crystal; symmetry; system; theory; remark; result
Ca-for-W substitution in a freestanding 2H-phase WS2 monolayer; -; -; r2SCAN+rVV10 + SOC; such values missed their lab check; "transition level above valence band (0/-1) 0.74 eV; transition level below conduction band (0/-1) 0.97 eV; transition level relative to the vacuum level (0/-1) -4.99 eV; transition level above valence band (-1/-2) 1.70 eV; transition level below conduction band (-1/-2) 0.01 eV; transition level relative to the vacuum level (-1/-2) -4.02 eV"
hexagonal GaN; -; complex formed by gallium-site scandium and nitrogen-site phosphorus, total spin moment of 1 μB in the +1 charge state and 0 μB in the 0 charge state; DD-r2SCAN; the pair isn't bound at some charges; "transition level above valence band (+1/0) 0.49 eV; transition level below conduction band (+1/0) 3.20 eV"
HfZrO4; #7; complex formed by a hydrogen interstitial and hafnium-site scandium, ordered alloy, lowest-energy configuration for each charge state; HSE06; not checked against measurements; "transition level above valence band (+1/0) 0.55 eV; pressure coefficient of the transition level's height above the valence band (+1/0) -4 meV/GPa; pressure coefficient of the transition level's depth below the conduction band (+1/0) 15 meV/GPa"
antimonselite (Sb2Se3); -; selenium-site sulfur, Wyckoff position 4c, coordinated by 3 Sb at an average distance of 2.76 Å; DD-RSH-CAM; a charge may not be stable; "transition level above valence band (+2/0) 0.05 eV; transition level below conduction band (+2/0) 1.32 eV"
stibnite Sb2S3; #62; sulfur-site fluorine, Wyckoff position 4c, coordinated by 3 Sb at an average distance of 2.75 Å; DD-RSH-CAM; this method missed its lab check; "transition level above valence band (+1/-1) 1.41 eV; transition level below conduction band (+1/-1) 0.40 eV"
zinc-blende ZnS; #216; oxygen interstitial; r2SCAN with HSE06 band edges; "a lower state may be missing; the host's gap may be too narrow"; "transition level above valence band (+1/0) 0.50 eV; transition level below conduction band (+1/0) 2.88 eV; transition level above valence band (0/-2) 2.23 eV; transition level below conduction band (0/-2) 1.14 eV"
ordered inverse spinel Zn2SnO4; #91; zinc-site beryllium, substitutional site 4a, coordination number 6 with O ligands, mean bond length at the site 2.13 Å; HSE06; "a charge may not be stable; the carriers may be the host's own; the host's gap may be too narrow"; "transition level above valence band (+2/+1) 0.38 eV; transition level below conduction band (+2/+1) 2.93 eV"
Si2CN4; #41; carbon-site niobium; G0W0@r2SCAN + r2SCAN relaxation energies; "less sure for a partly filled d or f shell; the carriers may be the host's own; a charge may not be stable; the host's gap may be too narrow; not converged with the cell's size; not checked against measurements"; transition level above valence band (-1/-2) 5.23 eV